Computed values

compound  symmetry  system  method  remark  result
Sr2TiSnO6  Fm-3m  +2% biaxial strain in (001), no Poisson relaxation  DFT-PBEsol  doubtful  m_h* (harmonic average over directions) 1.124 m_0
Y2ScNb  Pmm2  -  PET-MAD-S 1.6 (machine-learned potential)  without LO-TO splitting  highest optical phonon frequency at Γ 205 1/cm
GaScAl2O6  R3  under biaxial strain of -2% in the (0001) plane  DFT-PBEsol  -  E_strained − E_unstrained 12.52 meV per atom; mean in-plane stress (negative in compression) -10.47 GPa
HfSi3C2Ge2  P3m1  -  DFT (LDA)  -  calculated band gap E_g 0.00 eV